First-principles data

| Compound | Case | Theory | Remark | Result |
|---|---|---|---|---|
| gas-phase dissociation VO(OMe)3 → VO(OMe)2 + OCH3 | - | ωB97M-V//ωB97X-D3(BJ) | not checked against measurements | bond dissociation energy D_0 3.40 eV |
| amorphous SiO2 with 4.1 OH per nm² | surface O atom (bonded to H and Si, and to Hf of the adsorbate; donating an H bond to O; 0.5 Å below the adsorbate-free surface's top heavy atom) beside intact adsorbed HfF4, coverage 0.69 per nm² | r²SCAN ΔSCF on r²SCAN+rVV10 geometries | its lab check passed, but had no case like this; one small patch, and a learned potential made the glass; the surface is metastable, as it has a lower form | O 1s binding energy (referenced to the vacuum level of the adsorbate-free surface, calibrated to one measured line) 538.71 eV; binding energy offset of the oxygen 1s photoemission peak from the substrate's own peak 0.51 eV; O 1s core-level shift excluding final-state screening, relative to the same line of the substrate 0.21 eV; O 1s XPS shift due to final-state effects, measured from the substrate's own peak 0.30 eV |
| the gas-phase reaction Mo(NtBu)2H(StBu) → Mo(NtBu)2 + tBuSH | - | ωB97M(2)//PBE0-D3(BJ) | not checked against measurements; the saddle lies below the separated products; the products need a change of spin | HTS − H_reactants at 298 K, single step 200.6 kJ mol⁻¹ |
| amorphous InGaZnO4 (cooled at 270 K/ps) | O atom (bonded to 2 Ga and 1 Zn; to 1 In, 2 Ga and 1 Zn without the defect; 2.97 Å from the defect) at interstitial H (charge +1; as a hydroxyl; nearest metals Zn at 2.3 Å, In at 2.6 Å, Ga at 2.6 Å, Zn at 2.7 Å and In at 3.0 Å) | DFT (r2SCAN) | not checked against measurements; a learned potential made the glass; without the cell's charged background, about 0.2 eV higher per unit of positive charge; with the core hole its sign may differ | initial-state chemical shift of the O 1s binding energy from its mean in the defect-free film 0.38 eV; initial-state O 1s core-level binding energy shift relative to the same atom in the defect-free structure 0.05 eV |